| Crystal | Symmetry | Case | Functional | Remark | Result |
|---|---|---|---|---|---|
| BiPbPt₂ | P6̄m2 | - | r²SCAN | - | logarithmic average phonon frequency ω_log in r2SCAN 7.9 meV; intrinsic London penetration depth calculated with r²SCAN 38 nm; intrinsic coherence length ξ0 from r²SCAN 1334 nm; electron–phonon coupling constant times mean square phonon energy 43 meV² |
| Sr3Pb5TeBr14 | Cm | - | HSE06+D3 | - | cell volume per atom 30.0 A^3/atom |
| Heusler Pt₂ScSn | - | - | PBEsol | - | heat of formation -0.90 eV per atom |
| Cu2GeS4 | P-3m1 | - | PBEsol | - | volumetric mass density 4.43 g/cm^3; electronic density of states at the Fermi level N(EF) 0.29 per eV per atom |
| Rb2WO3(TeO3) | R3m | - | r²SCAN | - | heat of formation -1.91 eV per atom |
| Hf2BiS | P-6m2 | - | r²SCAN | - | cell volume per atom 20.6 A^3/atom |
| BiKSr | P4/nmm | - | r2SCAN+rVV10 | - | cell volume per atom 45.0 A^3/atom |
| Al₂Ru₃ | I4/mmm | - | r²SCAN | - | cell volume per atom 13.3 A^3/atom |
| Cl₄Na₂Pt | P4/m | - | r²SCAN | - | heat of formation -1.41 eV per atom |
| Ruddlesden-Popper Ca₃O₇Ti₂ | - | - | DD-r2SCANH | - | DD-r2SCANH minimum direct gap minus fundamental gap 0.05 eV |
| PbNb2CCl2 | P-3m1 | - | r2SCAN+rVV10 | - | cell volume per atom 20.1 A^3/atom |
| As₃Cd₄K | R3̄m | - | r²SCAN | - | magnetic moment per atom 0.00 μB/atom |
| Cd2BiI | R-3m | - | r²SCAN | - | volumetric mass density 6.03 g/cm^3; energy above the convex hull of competing phases 134 meV per atom; energy of cohesion 1.56 eV per atom; electronic density of states at the Fermi level N(EF) 0.18 per eV per atom |
| CdGeLi₂O₄ | I4̄2m | - | r2SCAN, of the electrons alone, at long wavelengths | - | RI 1.842; birefringence 0.060 |
| RbSmSe2 | R-3m | carriers: both | PBEsol, with the gap widened to HSE06's | 4f levels left out | electronic dielectric constant with a scissor shift to the HSE06 band gap 5.0; static relative permittivity εr with the bandgap opened to match HSE06 14.7 |
| B₃Li₃O₈Si | P2 | - | r²SCAN | - | magnetic moment per atom 0.00 μB/atom |
| ClHLu | P4/nmm | - | r2SCAN+rVV10 | - | cell volume per atom 15.7 A^3/atom |
| SrLuScO4 | Cmc21 | - | DD-r2SCANH with spin-orbit coupling | - | computed energy gap 5.60 eV |
| B₃H₄N₃Si | Pmn2₁ | - | HSE06 | - | computed energy gap 5.72 eV |
| PbGeTe2 | R3m | temperature: 300, doping: 19 | a constant relaxation time in r2SCAN | - | Seebeck coefficient at 300 K and an electron concentration of 10¹⁹ cm⁻³ in the constant relaxation time approximation -297 uV/K; thermoelectric power from the band structure alone for 10¹⁹ holes/cm³ at 300 K 358 uV/K |
| Zn2SeBr2 | P-4m2 | - | HSE06+D3 | - | computed direct gap Eg^dir 3.28 eV; volumetric mass density 4.75 g/cm^3; energy above the convex hull of competing phases 9 meV per atom |
| Ba₂Br₆Ca | P6̄2m | - | r2SCAN+rVV10 | - | lowest optic-mode frequency ω_opt,min 62 cm⁻¹; frequency of the highest phonon mode 200 cm⁻¹ |
| LaTe2 | P4/nmm | - | r²SCAN | - | magnetic moment per atom 0.00 μB/atom |
| Ti3Sn4Ge2F24 | C2 | - | rev-vdW-DF2 | - | heat of formation -2.86 eV per atom |